Simulation summary

1. Ga4SnSb2Se [I-42m]: r2SCAN+rVV10 average volume per atom 27.5 Å³ per atom
2. Hf4C3 [C2/m]: DFT-r2SCAN average volume per atom 14.3 Å³ per atom